We ran DD-RSH-CAM on a Ru atom occupying a Si lattice site (Ru_{Si}) in 4H-SiC [P63mc, hexagonal] (on the 2b site with 4 C neighbours at a mean 1.89 Å) and found that its Ru–C nearest-neighbour bond length for charge -1 is 1.99 Å and its displacement of Ru from the lattice site in charge state -1 is 0.02 Å.
When a substitutional Ru dopant (Ru_{C}) in cubic diamond (C) is calculated with r2SCAN, the Ru–C nearest-neighbour bond length for charge +1 is 1.81 Å and the displacement of Ru from the lattice site in charge state +1 is 0.03 Å.